compound; space group; theory; remark; result
NZP-type SrTi4(PO4)6; -; r²SCAN+U; -; enthalpy of formation -2.92 eV per atom
Lu7SnW11SbO48; P1; r2SCAN; -; enthalpy of formation -2.67 eV per atom
Ca3MnN3; P6_3/m; HSE06; -; "maximum local magnetic moment 1.73 μB; volume magnetization μ0M 0.00 T; energy of the lowest non-ferromagnetic order relative to the ferromagnetic state -16 meV per magnetic atom"
Li6Pb2O7; P-1; r2SCAN; -; "ρ_calc 5.53 g/cm³; formation energy ΔEcp relative to the most competing phases 16 meV per atom; atomization energy per atom 3.99 eV per atom"
PtIn2O4; P2_1/c; r²SCAN+rVV10; -; average volume per atom 12.4 Å³/atom
CuAlBPN4(110) slab; I-4; r²SCAN+rVV10; may be polar; surface energy σ 2.49 J/m^2
AgMg2GaSe4; Pmn2_1; r²SCAN+rVV10; -; average volume per atom 25.3 Å³/atom
Mo2RuB2; P4/mbm; r2SCAN; -; "ρ_calc 9.44 g/cm³; formation energy ΔEcp relative to the most competing phases 91 meV per atom; atomization energy per atom 6.30 eV per atom; total density of states (TDOS) at EF 0.54 per eV per atom"
Na2CdTiSe4; Pc; HSE06; -; theoretical electronic band gap 2.49 eV
CoRhGe2; P2_1/m; r2SCAN; -; "rigidity modulus 83 GPa; elastic modulus (E) 213 GPa"
Sc3InO6; R3; r2SCAN; -; "rigidity modulus 82 GPa; elastic modulus (E) 214 GPa"
NH4TlGe2Cl6; P2_1; r²SCAN+rVV10; -; "ρ_calc 3.34 g/cm³; atomization energy per atom 3.22 eV per atom"